First-principles data

Formula & Space group & Method & Energy of mixing from ScAgSe2 and ScLiSe2 in the P-421m structure [meV/atom] \\
\hline
Sc4LiAg3Se8 & I-4 & HSE & -0.208 \\